{"compound": "a free-standing (100) film of 4 cation layers cut from α-PbO2-type (Pbcn) TiO2", "system": "indexed on a 4.5 × 5.5 × 4.9 Å cell, bare", "method": "r²SCAN on r²SCAN+rVV10 geometries", "remark": "not checked against measurements; these methods wrongly put other TiO2 phases below rutile", "total energy minus that of the bulk rutile (P42/mnm) phase [meV per cation]": 595.5, "energy of the parent bulk crystal relative to bulk rutile (P42/mnm) [meV per cation]": -19.5}